{"formula": "wurtzite AlN", "sg": "P63mc", "case": "Li on Al's site next to Sc on Al's site, charge +1, spin 3/2, about Cs symmetry, nucleus: Al with 4 N at 1.87 to 1.89 Å, 3.81 Å from the atom with the most spin, mean of 2 alike", "xc": "DD-PBE0 on HSE06 geometries", "quadrupole coupling eQVzz/h of ²⁷Al [MHz]": 3.75, "net spin on the atom (in its Voronoi cell) [electrons]": -0.003}